PET-MAD-S 1.6 (machine-learned potential) run on GaAl3As4 [Amm2], +2.4% biaxial strain in the (100) plane, other dimensions held finished: lowest optical-branch frequency at the BZ center (negative for an imaginary mode) = 70.90 cm-1
DFT-PBEsol run on InGaS3 [C2/m] finished: lowest optical-branch frequency at the BZ center (negative for an imaginary mode) = -86.15 cm-1
DFT (LDA) run on full-Heusler Co₂CrSi finished: lowest optical-branch frequency at the BZ center (negative for an imaginary mode) = 250.8 cm-1
DFT-PBEsol run on ZrSiC₂ [#160], +2.25% strain along [0001], no Poisson relaxation finished: lowest optical-branch frequency at the BZ center (negative for an imaginary mode) = 131.1 cm-1
DFT-PBEsol run on antiperovskite Y₃InC, under biaxial strain of +2.4% in the (110) plane finished: lowest optical-branch frequency at the BZ center (negative for an imaginary mode) = 84.86 cm-1
DFT-PBEsol run on rock-salt ZrN [Fm-3m], -1% biaxial strain in the (001) plane finished: lowest optical-branch frequency at the BZ center (negative for an imaginary mode) = 489.8 cm-1
PET-OMAD-S (machine-learned potential) run on gamma-CuBr [F-43m], -1% uniaxial strain along [111] finished: lowest optical-branch frequency at the BZ center (negative for an imaginary mode) = 141.3 cm-1
DFT-PBE run on MoSe₂, freestanding sheet, uniaxial strain of +0.5% parallel to the shortest primitive vector finished: lowest optical-branch frequency at the BZ center (negative for an imaginary mode) = 161.8 cm-1
DFT-PBEsol run on SiGe₇ [#156], -1.5% [0001] uniaxial strain finished: lowest optical-branch frequency at the BZ center (negative for an imaginary mode) = 47.09 cm-1
DFT-r2SCAN run on BiTeI, sheet, -1% biaxial strain in its plane finished: lowest optical-branch frequency at the BZ center (negative for an imaginary mode) = 61.21 cm-1
DFT (LDA) run on InF₃ [#221] (remark: doubtful) finished: lowest optical-branch frequency at the BZ center (negative for an imaginary mode) = 125.4 cm-1
DFT-PBEsol run on TiHfCN [#123] finished: lowest optical-branch frequency at the BZ center (negative for an imaginary mode) = 223.7 cm-1
MACE-MPA-0 (machine-learned potential) run on PbGe₂SiTe₅ [#8] finished: lowest optical-branch frequency at the BZ center (negative for an imaginary mode) = -192.8 cm-1
DFT-PBE run on ZnGeN₂ [#160], at 12 GPa finished: lowest optical-branch frequency at the BZ center (negative for an imaginary mode) = 112.0 cm-1
DFT-PBEsol run on GaAl₂As₃ [#156], +0.8% [11̄00] uniaxial strain finished: lowest optical-branch frequency at the BZ center (negative for an imaginary mode) = 60.17 cm-1
DFT (LDA) run on LiBiO₃ [#161], constrained to the LiNbO₃ lattice finished: lowest optical-branch frequency at the BZ center (negative for an imaginary mode) = 153.7 cm-1
DFT-PBEsol run on Hf₄TiC₂N₃ [#160] finished: lowest optical-branch frequency at the BZ center (negative for an imaginary mode) = 84.25 cm-1
RPBE run on cubic RbPbI₃ [#221] finished: lowest optical-branch frequency at the BZ center (negative for an imaginary mode) = -30.68 cm-1
PET-MAD-S 1.6+D3(BJ) (machine-learned potential) run on InGaAlN₃ [#156] finished: lowest optical-branch frequency at the BZ center (negative for an imaginary mode) = 91.41 cm-1
DFT-PBE run on ZrSi₃O₈ [#12] finished: lowest optical-branch frequency at the BZ center (negative for an imaginary mode) = -86.70 cm-1, average ε_∞ = 4.141, orientationally averaged refractive index in the long-wavelength limit = 2.035
PET-OMAD-S (machine-learned potential) run on B₄AsSb₃ [#38] finished: lowest optical-branch frequency at the BZ center (negative for an imaginary mode) = 87.84 cm-1
PET-OMAD-S (machine-learned potential) run on MoSSe, freestanding sheet finished: lowest optical-branch frequency at the BZ center (negative for an imaginary mode) = 200.9 cm-1
PET-OMat-S (machine-learned potential) run on Cd3SnTe4 [Pm-3m] finished: lowest optical-branch frequency at the BZ center (negative for an imaginary mode) = 22.03 cm-1
DFT-PBEsol run on GaScO3 [R3m] finished: lowest optical-branch frequency at the BZ center (negative for an imaginary mode) = 99.21 cm-1, average ε_∞ = 4.832, orientationally averaged refractive index in the long-wavelength limit = 2.198, n_e − n_o = -0.099